Computed values

compound; case; theory; remark; binding energy offset of the aluminum 2p3/2 photoemission peak from the substrate's own peak [eV]
clean AlN(10-10); "surface Al atom (bonded to H and 3 N; 0.1 Å above the adsorbate-free surface's top heavy atom) beside reacted SiH3(NMe2) (split into C2H8NSi (on Al and N) and H (on Al)), adsorption density 1.08 nm⁻²"; HSE06 ΔSCF on r2SCAN+rVV10 geometries; "its lab check passed, but had no case like this; other products may be lower"; 0.53
chlorine-passivated α-Al2O3(0001), 5.1 terminal Cl + 5.1 bridging OH per nm²; "surface Al atom (bonded to 3 O and Cl, and to O of the adsorbate; 1.8 Å below the adsorbate-free surface's top heavy atom) beside the adsorbed product of the step O-H* + AlMe2(OiPr) → O-AlMe(OiPr)* + CH4, adsorption density 0.73 nm⁻²"; HSE06 ΔSCF on r2SCAN+rVV10 geometries; "its lab check passed, but had no case like this; the product may have lower forms"; 0.40